First-principles data

CsInAl2Cl8 (R-3); r2SCAN+rVV10; field gradient Vzz (Cs) -4.54 ×10²¹ V/m²; field gradient's asymmetry (Cs) 0.00; quadrupole coupling size (Cs) 0.377 MHz; highest NQR line (Cs) 0.081 MHz; field gradient Vzz (In) 0.28 ×10²¹ V/m²; field gradient's asymmetry (In) 0.00
CaLa3Ru (Pm-3m); DFT (r2SCAN); field gradient Vzz (Ca) 0.00 ×10²¹ V/m²; field gradient Vzz (La) 2.74 ×10²¹ V/m²; field gradient's asymmetry (La) 0.00; quadrupole coupling size (La) 13.7 MHz; highest NQR line (La) 2.93 MHz; field gradient Vzz (Ru) 0.00 ×10²¹ V/m²
BaAuP (P6_3/mmc); r2SCAN+rVV10; field gradient Vzz (Ba) -5.18 ×10²¹ V/m²; field gradient's asymmetry (Ba) 0.00; quadrupole coupling size (Ba) 29.6 MHz; highest NQR line (Ba) 14.8 MHz; field gradient Vzz (P) -7.50 ×10²¹ V/m²; field gradient's asymmetry (P) 0.00
LiRh4In3 (I4/mmm); DFT (r2SCAN); field gradient Vzz (Li) 0.00 ×10²¹ V/m²; field gradient Vzz (Rh) 1.24 ×10²¹ V/m²; field gradient's asymmetry (Rh) 0.42
Pt8Ge (I4/mmm); DFT (r2SCAN); field gradient Vzz (Ge) 0.47 ×10²¹ V/m²; field gradient's asymmetry (Ge) 0.00; quadrupole coupling size (Ge) 2.24 MHz; highest NQR line (Ge) 0.374 MHz
Li3MnV2Se6 (C2/m); DFT (r2SCAN); field gradient Vzz (Mn) -0.66 ×10²¹ V/m²; field gradient's asymmetry (Mn) 0.75; quadrupole coupling size (Mn) 5.23 MHz; highest NQR line (Mn) 1.44 MHz; field gradient Vzz (V) 3.23 ×10²¹ V/m²; field gradient's asymmetry (V) 0.31
Fe2GaSi (P4/mmm); DFT (r2SCAN); field gradient Vzz (Si) -0.59 ×10²¹ V/m²; field gradient's asymmetry (Si) 0.00
ScRu6Ga5 (Immm); DFT (r2SCAN); field gradient Vzz (Sc) 0.32 ×10²¹ V/m²; field gradient's asymmetry (Sc) 0.48; quadrupole coupling size (Sc) 1.69 MHz; highest NQR line (Sc) 0.354 MHz
Ca2Pd2Bi (Immm); DFT (r2SCAN); field gradient Vzz (Ca) 1.82 ×10²¹ V/m²; field gradient's asymmetry (Ca) 0.51; quadrupole coupling size (Ca) 1.79 MHz; highest NQR line (Ca) 0.374 MHz; field gradient Vzz (Pd) 12.9 ×10²¹ V/m²; field gradient's asymmetry (Pd) 0.35
Ca4Mn3RuSi4 (P-4m2); DFT (r2SCAN); field gradient Vzz (Ru) 2.03 ×10²¹ V/m²; field gradient's asymmetry (Ru) 0.00; quadrupole coupling size (Ru) 22.6 MHz; highest NQR line (Ru) 6.78 MHz
chalcopyrite BeSnAs2 (I-42d); DFT (r2SCAN); field gradient Vzz (As) -19.9 ×10²¹ V/m²; field gradient's asymmetry (As) 0.45; quadrupole coupling size (As) 150 MHz; highest NQR line (As) 77.3 MHz
Zr2NiIr (Pmn2_1); DFT (r2SCAN); field gradient Vzz (Ni) 2.63 ×10²¹ V/m²; field gradient's asymmetry (Ni) 0.82; quadrupole coupling size (Ni) 10.3 MHz; highest NQR line (Ni) 5.70 MHz
ordered BaGe2.5Si1.5O9 (P-6); DFT (r2SCAN); field gradient Vzz (Ba) 15.7 ×10²¹ V/m²; field gradient's asymmetry (Ba) 0.00; quadrupole coupling size (Ba) 89.4 MHz; highest NQR line (Ba) 44.7 MHz; field gradient Vzz (Si) 3.05 ×10²¹ V/m²; field gradient's asymmetry (Si) 0.46
KCrSn2Cl8 (P-1); r2SCAN+U+rVV10; field gradient Vzz (K) -2.12 ×10²¹ V/m²; field gradient's asymmetry (K) 0.14; quadrupole coupling size (K) 3.08 MHz; highest NQR line (K) 1.55 MHz; field gradient Vzz (Cr) 2.92 ×10²¹ V/m²; field gradient's asymmetry (Cr) 0.16
AlCm3S6 (Cmc21); DFT (r2SCAN); field gradient Vzz (Al) -0.79 ×10²¹ V/m²; field gradient's asymmetry (Al) 0.81; quadrupole coupling size (Al) 2.81 MHz; highest NQR line (Al) 0.767 MHz
MnIrS3 (R-3); DFT (r2SCAN); field gradient Vzz (Mn) 0.69 ×10²¹ V/m²; field gradient's asymmetry (Mn) 0.00; quadrupole coupling size (Mn) 5.49 MHz; highest NQR line (Mn) 1.65 MHz; field gradient Vzz (S) -7.24 ×10²¹ V/m²; field gradient's asymmetry (S) 0.29
Ba2ZrO4 (Pbam); DFT (r2SCAN); field gradient Vzz (Ba) -19.8 ×10²¹ V/m²; field gradient's asymmetry (Ba) 0.25; quadrupole coupling size (Ba) 113 MHz; highest NQR line (Ba) 57.0 MHz; field gradient Vzz (Zr) 14.2 ×10²¹ V/m²; field gradient's asymmetry (Zr) 0.95
ScPoBr (Pmmn); r2SCAN+rVV10; field gradient Vzz (Br) -12.3 ×10²¹ V/m²; field gradient's asymmetry (Br) 0.34; quadrupole coupling size (Br) 91.9 MHz; highest NQR line (Br) 46.9 MHz
Ti3Cu2Zn (P2/m); DFT (r2SCAN); field gradient Vzz (Cu) -1.09 ×10²¹ V/m²; field gradient's asymmetry (Cu) 0.28; quadrupole coupling size (Cu) 5.77 MHz; highest NQR line (Cu) 2.93 MHz; field gradient Vzz (Zn) 3.92 ×10²¹ V/m²; field gradient's asymmetry (Zn) 0.88
SrNi2V2O8 (R-3); r2SCAN+U; field gradient Vzz (Sr) -0.57 ×10²¹ V/m²; field gradient's asymmetry (Sr) 0.00; quadrupole coupling size (Sr) 4.21 MHz; highest NQR line (Sr) 0.702 MHz; field gradient Vzz (Ni) 0.30 ×10²¹ V/m²; field gradient's asymmetry (Ni) 0.00
Ca2ZnIn8 (P4/mmm); DFT (r2SCAN); field gradient Vzz (Ca) -0.07 ×10²¹ V/m²; field gradient's asymmetry (Ca) 0.00; quadrupole coupling size (Ca) 0.071 MHz; highest NQR line (Ca) 0.015 MHz
Hf2RhCu3 (P4mm); DFT (r2SCAN); field gradient Vzz (Rh) -9.47 ×10²¹ V/m²; field gradient's asymmetry (Rh) 0.00
Zr3CrCo8 (R3m); DFT (r2SCAN); field gradient Vzz (Cr) 0.27 ×10²¹ V/m²; field gradient's asymmetry (Cr) 0.00; quadrupole coupling size (Cr) 0.974 MHz; highest NQR line (Cr) 0.487 MHz
BaAg2Zn3 (C2/m); DFT (r2SCAN); field gradient Vzz (Ba) -7.12 ×10²¹ V/m²; field gradient's asymmetry (Ba) 0.02; quadrupole coupling size (Ba) 40.6 MHz; highest NQR line (Ba) 20.3 MHz
ordered Ba0.375Sr0.625TiO3 (P4/mmm); DFT (r2SCAN); field gradient Vzz (Ti) -0.23 ×10²¹ V/m²; field gradient's asymmetry (Ti) 0.08; quadrupole coupling size (Ti) 1.36 MHz; highest NQR line (Ti) 0.292 MHz
Sc2NiS (Cmcm); DFT (r2SCAN); field gradient Vzz (Ni) 4.25 ×10²¹ V/m²; field gradient's asymmetry (Ni) 0.68; quadrupole coupling size (Ni) 16.7 MHz; highest NQR line (Ni) 8.96 MHz; field gradient Vzz (S) 0.81 ×10²¹ V/m²; field gradient's asymmetry (S) 0.73
CsRe(CN)3 (Fm-3m); DFT (r2SCAN); field gradient Vzz (C) -5.32 ×10²¹ V/m²; field gradient's asymmetry (C) 0.00; field gradient Vzz (N) -3.52 ×10²¹ V/m²; field gradient's asymmetry (N) 0.01; quadrupole coupling size (N) 1.74 MHz; highest NQR line (N) 1.31 MHz
RbLaSe2 (R-3m); r2SCAN+rVV10; field gradient Vzz (Rb) -3.72 ×10²¹ V/m²; field gradient's asymmetry (Rb) 0.00; quadrupole coupling size (Rb) 12.0 MHz; highest NQR line (Rb) 6.01 MHz; field gradient Vzz (La) 4.36 ×10²¹ V/m²; field gradient's asymmetry (La) 0.00
CdPuCl6 (C2/m); r2SCAN+rVV10; field gradient Vzz (Cd) 4.99 ×10²¹ V/m²; field gradient's asymmetry (Cd) 0.47
Sc5As2S (Pnma); DFT (r2SCAN); field gradient Vzz (As) -4.28 ×10²¹ V/m²; field gradient's asymmetry (As) 0.64; quadrupole coupling size (As) 32.2 MHz; highest NQR line (As) 17.2 MHz; field gradient Vzz (S) 2.51 ×10²¹ V/m²; field gradient's asymmetry (S) 0.50
TiCuAl2 (P4/mmm); DFT (r2SCAN); field gradient Vzz (Ti) 3.81 ×10²¹ V/m²; field gradient's asymmetry (Ti) 0.00; quadrupole coupling size (Ti) 22.7 MHz; highest NQR line (Ti) 4.87 MHz; field gradient Vzz (Cu) 0.48 ×10²¹ V/m²; field gradient's asymmetry (Cu) 0.00
InGa2F9 (P321); DFT (r2SCAN); field gradient Vzz (In) -6.83 ×10²¹ V/m²; field gradient's asymmetry (In) 0.00; quadrupole coupling size (In) 128 MHz; highest NQR line (In) 21.3 MHz; field gradient Vzz (Ga) -0.54 ×10²¹ V/m²; field gradient's asymmetry (Ga) 0.00